Na3TeF (space group Pm-3m) by MS-PBEl → onset of strong absorption (10 per μm) 4.017 eV, reflectance at 589 nm 12.45 %, refractive index at 589 nm 2.091, extinction coefficient at 589 nm 0.000, refractive index at 193 nm 1.770
CdAl4Sb3AsSe (space group Pm, #6) by DFT-PBEsol → onset of strong absorption (10 per μm) 2.115 eV, reflectance at 589 nm 38.25 %, refractive index at 589 nm 4.191, extinction coefficient at 589 nm 0.452, refractive index at 193 nm 0.934, extinction coefficient at 193 nm 2.200
Mg2NF (space group Fd-3m) by DFT-r2SCAN → onset of strong absorption (10 per μm) 4.502 eV, reflectance at 589 nm 9.461 %, refractive index at 589 nm 1.880, extinction coefficient at 589 nm 0.106, refractive index at 193 nm 2.193, extinction coefficient at 193 nm 0.300
ordered SnSe0.25S0.75 (space group Cm, #8) by rev-vdW-DF2 → onset of strong absorption (10 per μm) 1.287 eV, reflectance at 589 nm 51.85 %, refractive index at 589 nm 4.625, extinction coefficient at 589 nm 2.604, refractive index at 193 nm 1.019, extinction coefficient at 193 nm 1.941
Na2TlNbO4 (space group I-42m, #121), neutral oxygen vacancy, 32-atom simulation cell by DFT-r2SCAN → onset of strong absorption (10 per μm) 1.823 eV, reflectance at 589 nm 14.49 %, refractive index at 589 nm 2.121, extinction coefficient at 589 nm 0.425, refractive index at 193 nm 2.324, extinction coefficient at 193 nm 1.131
Sn2BiSbSe6 (space group R3) by r2SCAN+rVV10 → onset of strong absorption (10 per μm) 1.382 eV, reflectance at 589 nm 41.94 %, refractive index at 589 nm 4.280, extinction coefficient at 589 nm 1.269, refractive index at 193 nm 1.435, extinction coefficient at 193 nm 1.800
Hf3GeO8 (space group P2, #3) by DFT-r2SCAN → onset of strong absorption (10 per μm) 5.340 eV, reflectance at 589 nm 12.79 %, refractive index at 589 nm 2.114, extinction coefficient at 589 nm 0.000, refractive index at 193 nm 2.986, extinction coefficient at 193 nm 0.676
ZnHgV2O7 (space group C2, #5) by LC-ωPBE → onset of strong absorption (10 per μm) 9.117 eV, reflectance at 589 nm 8.020 %, refractive index at 589 nm 1.790, extinction coefficient at 589 nm 0.000, refractive index at 193 nm 1.964, extinction coefficient at 193 nm 0.000
ordered In0.2Al0.8Sb (space group Imm2, #44) by DFT-HSE06 → onset of strong absorption (10 per μm) 2.502 eV, reflectance at 589 nm 35.18 %, refractive index at 589 nm 3.913, extinction coefficient at 589 nm 0.103, refractive index at 193 nm 0.929, extinction coefficient at 193 nm 2.438
C (space group Fd-3m) by TASK → onset of strong absorption (10 per μm) 5.854 eV, reflectance at 589 nm 16.65 %, refractive index at 589 nm 2.378, extinction coefficient at 589 nm 0.000, refractive index at 193 nm 2.822, extinction coefficient at 193 nm 0.292 [observed: refractive index = 2.42 (diamond, average index)]
ZrTi2Pd3GeSi2 (space group Cm, #8) by DFT-r2SCAN → onset of strong absorption (10 per μm) 1.639 eV, reflectance at 589 nm 57.82 %, refractive index at 589 nm 5.658, extinction coefficient at 589 nm 3.053, refractive index at 193 nm 1.676, extinction coefficient at 193 nm 2.670
Na3PS4 (space group Pmn21, #31) by r2SCANh → onset of strong absorption (10 per μm) 5.057 eV, reflectance at 589 nm 9.771 %, refractive index at 589 nm 1.909, extinction coefficient at 589 nm 0.000, refractive index at 193 nm 2.210, extinction coefficient at 193 nm 0.918
InAl2Ga2Sb5 (space group Imm2, #44) by DFT-PBEsol → onset of strong absorption (10 per μm) 1.498 eV, reflectance at 589 nm 43.78 %, refractive index at 589 nm 4.249, extinction coefficient at 589 nm 1.636, refractive index at 193 nm 0.695, extinction coefficient at 193 nm 2.125
OsGe (space group P213, #198) by evGW0@PBEsol → onset of strong absorption (10 per μm) 1.206 eV, reflectance at 589 nm 48.96 %, refractive index at 589 nm 4.906, extinction coefficient at 589 nm 1.889, refractive index at 193 nm 3.254, extinction coefficient at 193 nm 2.676
Ba2GeAs2 (space group P21/c) by DFT-HSE06 → onset of strong absorption (10 per μm) 1.668 eV, reflectance at 589 nm 35.01 %, refractive index at 589 nm 3.637, extinction coefficient at 589 nm 0.940, refractive index at 193 nm 1.520, extinction coefficient at 193 nm 1.993
Mg2GaIn3O8 (space group R3m, #160) by RS-DDH → onset of strong absorption (10 per μm) 5.010 eV, reflectance at 589 nm 8.533 %, refractive index at 589 nm 1.825, extinction coefficient at 589 nm 0.000, refractive index at 193 nm 2.001, extinction coefficient at 193 nm 0.366